{"formula": "amorphous InGaZnO₄ (a-InGaZnO₄)", "case": "H atom (neighbours Ga at 1.67 Å (which has 4 O), Zn at 1.87 Å (3 O); nearest O at 2.54 and 2.58 Å) at an O vacancy holding one H (charge -1; as H on metal; the missing O was bonded to 1 In, 1 Ga and 2 Zn; nearest metals Ga at 1.7 Å, Zn at 2.0 Å, Zn at 2.4 Å, In at 3.1 Å and Ga at 3.2 Å)", "xc": "HSE06 on r²SCAN geometries", "remark": "such values missed their lab check, which had only other elements; a learned potential made the glass; it may ionize in a larger cell; metals trap two of the electrons, and in HSE06 such forms are almost never as stable as charge +1", "²H C_Q [MHz]": 0.066, "quadrupolar asymmetry": 0.07}